Simulation summary

VO(SeO4) [C2/c]
functional: DFT-r2SCAN
Bader partial charge averaged over V sites: 2.26 e
Bader partial charge averaged over Se sites: 3.02 e
Bader partial charge averaged over O sites: -1.05 e

trigonal PdRb2PoO6 [P-3m1]
functional: DFT-r2SCAN
Bader partial charge averaged over Rb sites: 0.89 e
Bader partial charge averaged over Pd sites: 1.40 e
Bader partial charge averaged over Po sites: 2.79 e
Bader partial charge averaged over O sites: -1.00 e

hexagonal Mn2Fe intermetallic [P-62m]
functional: DFT-r2SCAN
Bader partial charge averaged over Mn sites: 0.18 e
Bader partial charge averaged over Fe sites: -0.35 e

monoclinic CeAc2CoO6 (cerium actinium cobalt oxide) [P2_1/c]
functional: r2SCAN+U
Bader partial charge averaged over Ce sites: 2.26 e
Bader partial charge averaged over Co sites: 1.39 e
Bader partial charge averaged over Ac sites: 2.26 e
Bader partial charge averaged over O sites: -1.36 e

CaMgPb [Pnma]
functional: DFT-r2SCAN
Bader partial charge averaged over Ca sites: 1.36 e
Bader partial charge averaged over Mg sites: 1.40 e
Bader partial charge averaged over Pb sites: -2.76 e

hexagonal HfCuGe (hafnium copper germanide) [P6_3/mmc]
functional: DFT-r2SCAN
Bader partial charge averaged over Hf sites: 1.54 e
Bader partial charge averaged over Cu sites: -0.52 e
Bader partial charge averaged over Ge sites: -1.02 e

hexagonal WMoRu6 intermetallic [P-6m2]
functional: DFT-r2SCAN
Bader partial charge averaged over W sites: 0.89 e
Bader partial charge averaged over Mo sites: 0.84 e
Bader partial charge averaged over Ru sites: -0.29 e

Mn2Au8Ga [C2/m]
functional: DFT-r2SCAN
Bader partial charge averaged over Mn sites: 1.04 e
Bader partial charge averaged over Au sites: -0.35 e
Bader partial charge averaged over Ga sites: 0.70 e

hexagonal TiTaGaC (titanium tantalum gallium carbide) [P6_3mc]
functional: DFT-r2SCAN
Bader partial charge averaged over Ti sites: 1.51 e
Bader partial charge averaged over Ta sites: 1.32 e
Bader partial charge averaged over Ga sites: -0.81 e
Bader partial charge averaged over C sites: -2.03 e

orthorhombic BaCaHgBi2 intermetallic [Cmc2_1]
functional: r2SCAN+rVV10
Bader partial charge averaged over Ba sites: 1.29 e
Bader partial charge averaged over Ca sites: 1.39 e
Bader partial charge averaged over Hg sites: -0.46 e
Bader partial charge averaged over Bi sites: -1.11 e

Sr9Ge3N2 [P-3m1]
functional: DFT-r2SCAN
Bader partial charge averaged over Sr sites: 1.26 e
Bader partial charge averaged over Ge sites: -2.33 e
Bader partial charge averaged over N sites: -1.99 e

tetragonal S4N2 [P4_2nm]
functional: r2SCAN+rVV10
Bader partial charge averaged over N sites: -1.47 e
Bader partial charge averaged over S sites: 0.73 e

C13H14FNO7S [P21]
functional: r2SCAN+rVV10
Bader partial charge averaged over C sites: 0.22 e
Bader partial charge averaged over H sites: 0.35 e
Bader partial charge averaged over O sites: -1.31 e
Bader partial charge averaged over N sites: -1.20 e
Bader partial charge averaged over S sites: 3.36 e
Bader partial charge averaged over F sites: -0.69 e

triclinic Ag2BiAuCl6 (silver bismuth gold chloride) [P1]
functional: r2SCAN+rVV10
Bader partial charge averaged over Ag sites: 0.60 e
Bader partial charge averaged over Bi sites: 1.74 e
Bader partial charge averaged over Au sites: 0.36 e
Bader partial charge averaged over Cl sites: -0.55 e

orthorhombic Co2SnP (cobalt tin phosphide) [Pmmn]
functional: DFT-r2SCAN
Bader partial charge averaged over Co sites: -0.04 e
Bader partial charge averaged over Sn sites: 0.45 e
Bader partial charge averaged over P sites: -0.36 e

La3Ru3Ga [Cmcm]
functional: DFT-r2SCAN
Bader partial charge averaged over La sites: 1.22 e
Bader partial charge averaged over Ru sites: -1.17 e
Bader partial charge averaged over Ga sites: -0.13 e

C16H14ClNO3S [P1]
functional: r2SCAN+rVV10
Bader partial charge averaged over C sites: 0.25 e
Bader partial charge averaged over H sites: 0.06 e
Bader partial charge averaged over O sites: -1.16 e
Bader partial charge averaged over N sites: -1.27 e
Bader partial charge averaged over S sites: 0.21 e
Bader partial charge averaged over Cl sites: -0.27 e

orthorhombic Sr4Cu3Ga intermetallic [Pmm2]
functional: DFT-r2SCAN
Bader partial charge averaged over Sr sites: 1.22 e
Bader partial charge averaged over Cu sites: -1.21 e
Bader partial charge averaged over Ga sites: -1.27 e

tetragonal LiRbTeO4 [I-4]
functional: DFT-r2SCAN
Bader partial charge averaged over Rb sites: 0.89 e
Bader partial charge averaged over Li sites: 0.90 e
Bader partial charge averaged over Te sites: 3.17 e
Bader partial charge averaged over O sites: -1.24 e

monoclinic PuBO3 [P2_1/m]
functional: r2SCAN+U
Bader partial charge averaged over Pu sites: 2.23 e
Bader partial charge averaged over B sites: 2.40 e
Bader partial charge averaged over O sites: -1.54 e

orthorhombic BaPtZn3 intermetallic [Cmcm]
functional: DFT-r2SCAN
Bader partial charge averaged over Ba sites: 1.23 e
Bader partial charge averaged over Pt sites: -1.29 e
Bader partial charge averaged over Zn sites: 0.02 e

tetragonal ZrGeAs [P4/nmm]
functional: DFT-r2SCAN
Bader partial charge averaged over Zr sites: 1.64 e
Bader partial charge averaged over Ge sites: -0.56 e
Bader partial charge averaged over As sites: -1.08 e

orthorhombic SrPtS3 (strontium platinum sulfide) [Pnma]
functional: DFT-r2SCAN
Bader partial charge averaged over Sr sites: 1.53 e
Bader partial charge averaged over Pt sites: 0.52 e
Bader partial charge averaged over S sites: -0.69 e

hexagonal CrCoGe (chromium cobalt germanide) [P6_3/mmc]
functional: DFT-r2SCAN
Bader partial charge averaged over Cr sites: 0.76 e
Bader partial charge averaged over Co sites: -0.41 e
Bader partial charge averaged over Ge sites: -0.36 e

tetragonal In5AgTe4Se4 [P-42m]
functional: r2SCAN+rVV10
Bader partial charge averaged over Ag sites: 0.10 e
Bader partial charge averaged over In sites: 0.97 e
Bader partial charge averaged over Te sites: -0.47 e
Bader partial charge averaged over Se sites: -0.77 e

LaTiRh [P4/nmm]
functional: DFT-r2SCAN
Bader partial charge averaged over La sites: 1.04 e
Bader partial charge averaged over Ti sites: 1.22 e
Bader partial charge averaged over Rh sites: -2.26 e

Rb2LiInP2 [Ibam]
functional: r2SCAN+rVV10
Bader partial charge averaged over Rb sites: 0.73 e
Bader partial charge averaged over Li sites: 0.88 e
Bader partial charge averaged over In sites: 0.77 e
Bader partial charge averaged over P sites: -1.56 e

cubic Li [Im-3m]
functional: DFT-r2SCAN
Bader partial charge averaged over Li sites: 0.83 e

BiCuNiO4 [Imma]
functional: r2SCAN+U
Bader partial charge averaged over Bi sites: 2.41 e
Bader partial charge averaged over Cu sites: 0.83 e
Bader partial charge averaged over Ni sites: 1.31 e
Bader partial charge averaged over O sites: -1.14 e

rhombohedral Eu3Au2 intermetallic [R-3]
functional: DFT-r2SCAN
Bader partial charge averaged over Eu sites: 1.09 e
Bader partial charge averaged over Au sites: -1.63 e

CaTiIr2Ga [I-4m2]
functional: DFT-r2SCAN
Bader partial charge averaged over Ca sites: 1.42 e
Bader partial charge averaged over Ti sites: 1.44 e
Bader partial charge averaged over Ir sites: -1.61 e
Bader partial charge averaged over Ga sites: 0.36 e

monoclinic CoW2Cl10 (cobalt tungsten chloride) [Cc]
functional: r2SCAN+U+rVV10
Bader partial charge averaged over Co sites: 1.26 e
Bader partial charge averaged over W sites: 2.08 e
Bader partial charge averaged over Cl sites: -0.54 e